We ran DD-RSH-CAM with spin-orbit coupling on ordered Mg0.75Zn0.25S (Pmn21) and found that its calculated smallest vertical gap relative to the band gap E_g, both from DD-RSH-CAM is 0.00 eV.